Simulation summary

Calculations on Cu5ZnAl [Cmcm, #63] with DFT (r2SCAN) yield a copper 3d density of states at the Fermi energy per eV per copper atom of 0.088, a zinc 3d density of states at the Fermi energy per eV per zinc atom of 0.008 and an aluminum 3p density of states at the Fermi energy per eV per aluminum atom of 0.45.
With DFT (r2SCAN), we obtain for HfIrPdZn [I-4m2, #119] a DOS at EF of 0.27 per eV per atom.
Calculations on Y8CN3S4 [R-3m, #166] with DFT (r2SCAN) yield an ε2^inter(3 eV) of 2.8 and an ε2^inter(5 eV) of 5.0.
Calculations on LaAuSnTe3 [Cmcm, #63] with r2SCAN + spin-orbit coupling yield an energy separation of the spin-split valence bands of 0.00 meV, a coefficient α of the SOC-induced valence-band spin splitting of 0.00 eV Å, a spin-splitting energy ΔE (CB) of 0.00 meV and a CB spin-splitting coefficient α of 0.00 eV Å.
Calculations on BaIr4B4 [P42/n, #86] with DFT (r2SCAN) yield a plasma frequency of 2.79 eV, an RMS Fermi velocity of 2.84 ×10⁵ m/s, a product of resistivity and mean free path of 21.3 ×10⁻¹⁶ Ω m², a minimum plasma frequency of 1.69 eV, a maximum plasma frequency of 4.20 eV and an electrical resistivity times electron mean free path (ρ·λ) for transport along the best axis of 11.3 ×10⁻¹⁶ Ω m².
With DFT (r2SCAN), we obtain for Hf4NbIr3 [I4/mmm] a real relative permittivity (n² − k²) at 633 nm of 6.7 and an imaginary part of the dielectric function at 633 nm of 29.
With DFT (r2SCAN), we obtain for BaNd2Sc2O7 [P42/mnm, #136] an O 2p orbital occupancy per atom of 5.0 and a centre of gravity of the occupied O 2p states with respect to the top of the valence band of -1.49 eV.
Calculations on BiCr2SbO8 [Cmmm, #65] with r2SCAN+U yield an average partial charge on bismuth by Bader partitioning of 2.64 e, an average partial charge on chromium by Bader partitioning of 1.95 e, an average partial charge on antimony by Bader partitioning of 3.09 e and an average partial charge on oxygen by Bader partitioning of -1.20 e.
Calculations on Gd2O3 [R-3c] with DFT (r2SCAN) yield a hole eff. mass (ab plane) of 3.2 m₀ and a hole mass parallel to the c-axis of 3.1 m₀.
Calculations on CaPd2Sb2 [P4/nmm, #129] with DFT (r2SCAN) yield an unscreened Drude plasma energy of 4.26 eV, a smallest principal Drude plasma energy ħω_p of 3.69 eV, a ħω of the lowest plasmon of 2.42 eV, a transparency window width above the plasmon energy of 0.00 eV, a plasmonic quality factor −ε1/ε2 at 633 nm of 0.92 and an opaque-surface solar absorptance α_sol of 38 %.
With DFT (r2SCAN), we obtain for CaAu2Sb [Fm-3m] a R at λ = 450 nm of 56 %, a R at λ = 550 nm of 61 %, a R at λ = 633 nm of 71 % and a R at λ = 650 nm of 72 %.
Calculations on Ta2V4Ge3C3 [C2/c] with DFT (r2SCAN) yield a DOS at EF of 0.50 per eV per atom.